DFT results

With PBE, we obtain for monoclinic Hf2TiGeSi4 in No. 6 (-1.2% uniaxial strain along [010]) a unit-cell edge length a of 5.305 angstrom, a b-axis length of 3.552 angstrom, a c of 7.134 angstrom, a ρ_calc of 7.286 g/cm^3, an average distance from each atom to its closest neighbor of 2.506 angstrom and a minimum first-shell coordination distance d_min of Hf of 2.715 angstrom.

Calculations on rhombohedral Au5Bi intermetallic in No. 155 (+1.6% uniaxial strain along [1-100]) with PBE yield a unit-cell edge length a of 5.516 angstrom, a ρ_calc of 16.49 g/cm^3 and a mean transverse strain ε_trans of -0.860 %.

Calculations on monoclinic thallium cobalt manganese oxide Tl3CoMnO8 in No. 11 with PBE+U yield a unit-cell edge length a of 8.074 angstrom, a b-axis length of 5.863 angstrom, a c of 9.876 angstrom and a β (conventional cell) of 111.3 degrees.

Calculations on hexagonal Pd6Ge2Si in No. 174 with PBEsol yield a unit-cell edge length a of 6.609 angstrom, a c of 3.451 angstrom, a ρ_calc of 10.33 g/cm^3 and an average distance from each atom to its closest neighbor of 2.478 angstrom.

With PBE, we obtain for alpha-magnesium hydride (at 8 GPa) a unit-cell edge length a of 4.288 angstrom, a c of 2.939 angstrom, a ρ_calc of 1.618 g/cm^3, an average distance from each atom to its closest neighbor of 1.847 angstrom, a minimum first-shell coordination distance d_min of Mg of 1.847 angstrom and a first-shell Mg bond distance (max.) of 1.888 angstrom. When MgH2 (tetragonal, P42/mnm) at ambient pressure is measured, the density is 1.45 g/cm³ (298 K). When MgH2 (α, rutile type, P42/mnm) at ambient pressure is measured, a = 4.503, c = 3.012 Å.

With r2SCAN, we obtain for triclinic SnGeSi2O8 in No. 1 a unit-cell edge length a of 5.125 angstrom, a b-axis length of 5.201 angstrom, a c of 9.077 angstrom, a ρ_calc of 3.115 g/cm^3, an average distance from each atom to its closest neighbor of 1.685 angstrom and a minimum first-shell coordination distance d_min of Ge of 1.740 angstrom.

With PBEsol, we obtain for SnSi4C5 in Imm2 (-1% biaxial strain in the (001) plane) a unit-cell edge length a of 3.135 angstrom, a b-axis length of 15.75 angstrom, a c of 4.520 angstrom, a ρ_calc of 4.333 g/cm^3, an average distance from each atom to its closest neighbor of 1.897 angstrom and a minimum first-shell coordination distance d_min of Sn of 2.101 angstrom.

Calculations on β-silicon nitride (+1.5% biaxial strain in the (0001) plane) with PBE yield a unit-cell edge length a of 7.779 angstrom, a c of 2.910 angstrom, a ρ_calc of 3.055 g/cm^3, an average distance from each atom to its closest neighbor of 1.757 angstrom, a minimum first-shell coordination distance d_min of Si of 1.756 angstrom and a first-shell Si bond distance (max.) of 1.767 angstrom. Experimentally, unstrained Si3N4 (β, P63/m) has a = 7.608, c = 2.91 Å and a density of 3170 kg/m³.

With PBEsol, we obtain for hexagonal LaPd2 intermetallic in No. 191 a unit-cell edge length a of 4.483 angstrom, a c of 3.740 angstrom, a ρ_calc of 8.971 g/cm^3, an average distance from each atom to its closest neighbor of 2.790 angstrom, a minimum first-shell coordination distance d_min of La of 3.193 angstrom and a first-shell La bond distance (max.) of 3.193 angstrom.

With PBE, we obtain for cubic Co21B6Sn2 in No. 225 a unit-cell edge length a of 10.56 angstrom. In the lab, it shows a = 10.601 Å (Cr23C6 type (tau)).

Calculations on monoclinic lanthanum yttrium lutetium oxide La2YLuO6 in No. 6 (+0.8% biaxial strain in the (100) plane) with PBE yield a unit-cell edge length a of 5.909 angstrom, a b-axis length of 3.814 angstrom, a c of 6.705 angstrom, a ρ_calc of 7.008 g/cm^3, an average distance from each atom to its closest neighbor of 2.282 angstrom and a minimum first-shell coordination distance d_min of Lu of 2.208 angstrom.

Calculations on rhombohedral AgPd3Zn4 intermetallic in No. 166 with PBEsol yield a unit-cell edge length a of 5.680 angstrom, a c of 12.33 angstrom, a ρ_calc of 9.959 g/cm^3, an average distance from each atom to its closest neighbor of 2.629 angstrom, a minimum first-shell coordination distance d_min of Ag of 2.629 angstrom and a first-shell Ag bond distance (max.) of 2.840 angstrom.